First-principles data

- AuK₂Sb (Cmcm): HSE calculated min. direct gap 1.58 eV, calculated band gap in the presence of spin-orbit coupling 1.39 eV
- Rh₆CaGeSb₃ (P6̄m2): r²SCAN bulk modulus 166 GPa
- CrSmB₄ (Pbam): r²SCAN+rVV10 formation energy -0.66 eV/atom
- ordered MgTe₀.₅Se₀.₅ (I4̄2d): HSE calculated electronic band gap 3.27 eV
- orthorhombic zirconium(IV) nitride: r²SCANh calculated min. direct gap 2.06 eV, mass density 6.33 g/cm³, decomposition energy (negative if stable) -35 meV atom⁻¹; vs observed: Zr3N4 (cubic Th3P4 type, I-43d): band gap 1.6 eV (direct; spectroscopy combined with theory, soft X-ray spectroscopy); Zr3N4 (phase not stated): density 5.9 g/cm³
- Al₄NiMg (Cmcm): r²SCAN bulk modulus 92 GPa
- ThSr₂O₄ (Pbam): r²SCAN rigidity modulus 50 GPa, E-modulus 128 GPa
- AlSc₃ (P6₃/mmc): r²SCAN mean E_vac for a set of vacancies 1.78 eV